Calculated properties

We ran band alignment (HSE06, as a correction to r2SCAN) on the (100) facet of Al2MgO4 spinel in Fd-3m and found that its barrier height for electron injection from GaN (HSE06) is 2.92 eV, its valence-band discontinuity ΔEv seen by holes from GaN (HSE06 hybrid functional) is 1.08 eV and its lower of the electron and hole barriers from GaN (HSE06, most stable facet) is 1.08 eV.